DFT results

[r²SCAN+U] SrV2P4O14 (P-1, no. 2): phonon free energy at 50 K = 94 meV/atom, phonon free energy at 100 K = 93 meV/atom, phonon free energy at 200 K = 85 meV/atom, phonon free energy at 298 K = 72 meV/atom, phonon free energy at 600 K = 0.0 meV/atom, phonon free energy at 1000 K = -145 meV/atom
[r²SCAN+rVV10] BiSiSe3 (R-3, no. 148): phonon free energy at 50 K = 30 meV/atom, phonon free energy at 100 K = 24 meV/atom, phonon free energy at 200 K = 0.0 meV/atom, phonon free energy at 298 K = -34 meV/atom, phonon free energy at 600 K = -183 meV/atom, phonon free energy at 1000 K = -438 meV/atom
[DFT-r2SCAN] ZrO2 (Pnma): phonon free energy at 50 K = 71 meV/atom, phonon free energy at 100 K = 70 meV/atom, phonon free energy at 200 K = 64 meV/atom, phonon free energy at 298 K = 50 meV/atom, phonon free energy at 600 K = -26 meV/atom, phonon free energy at 1000 K = -183 meV/atom
[DFT-r2SCAN] BeCu2GeS4 (I-42m, no. 121): phonon free energy at 50 K = 47 meV/atom, phonon free energy at 100 K = 44 meV/atom, phonon free energy at 200 K = 31 meV/atom, phonon free energy at 298 K = 9 meV/atom, phonon free energy at 600 K = -100 meV/atom, phonon free energy at 1000 K = -303 meV/atom
[r²SCAN+U] Mn2Lu2O7 (Fd-3m, no. 227): phonon free energy at 50 K = 70 meV/atom, phonon free energy at 100 K = 69 meV/atom, phonon free energy at 200 K = 60 meV/atom, phonon free energy at 298 K = 45 meV/atom, phonon free energy at 600 K = -37 meV/atom, phonon free energy at 1000 K = -201 meV/atom
[r²SCAN+U] α-Mn3O4: phonon free energy at 50 K = 66 meV/atom, phonon free energy at 100 K = 65 meV/atom, phonon free energy at 200 K = 57 meV/atom, phonon free energy at 298 K = 42 meV/atom, phonon free energy at 600 K = -41 meV/atom, phonon free energy at 1000 K = -207 meV/atom
[DFT-r2SCAN] langbeinite-type Rb2Cd2S3O12: phonon free energy at 50 K = 80 meV/atom, phonon free energy at 100 K = 76 meV/atom, phonon free energy at 200 K = 61 meV/atom, phonon free energy at 298 K = 39 meV/atom, phonon free energy at 600 K = -63 meV/atom, phonon free energy at 1000 K = -250 meV/atom
[DFT-r2SCAN] BaZn2Sn2 (P4/nmm): phonon free energy at 50 K = 18 meV/atom, phonon free energy at 100 K = 11 meV/atom, phonon free energy at 200 K = -18 meV/atom, phonon free energy at 298 K = -59 meV/atom, phonon free energy at 600 K = -228 meV/atom, phonon free energy at 1000 K = -512 meV/atom
[r²SCAN+rVV10] Sr7Bi3O2 (I4/mmm): phonon free energy at 50 K = 22 meV/atom, phonon free energy at 100 K = 16 meV/atom, phonon free energy at 200 K = -12 meV/atom, phonon free energy at 298 K = -50 meV/atom, phonon free energy at 600 K = -212 meV/atom, phonon free energy at 1000 K = -486 meV/atom
[DFT-r2SCAN] Mg3CrN4 (Pmn21): phonon free energy at 50 K = 82 meV/atom, phonon free energy at 100 K = 81 meV/atom, phonon free energy at 200 K = 76 meV/atom, phonon free energy at 298 K = 64 meV/atom, phonon free energy at 600 K = -4 meV/atom, phonon free energy at 1000 K = -149 meV/atom
[r²SCAN+rVV10] MnZnTe2 (R3m, no. 160): phonon free energy at 50 K = 22 meV/atom, phonon free energy at 100 K = 15 meV/atom, phonon free energy at 200 K = -11 meV/atom, phonon free energy at 298 K = -50 meV/atom, phonon free energy at 600 K = -211 meV/atom, phonon free energy at 1000 K = -484 meV/atom
[r²SCAN+rVV10] TiSe3 (P21/m): phonon free energy at 50 K = 30 meV/atom, phonon free energy at 100 K = 26 meV/atom, phonon free energy at 200 K = 6 meV/atom, phonon free energy at 298 K = -25 meV/atom, phonon free energy at 600 K = -163 meV/atom, phonon free energy at 1000 K = -406 meV/atom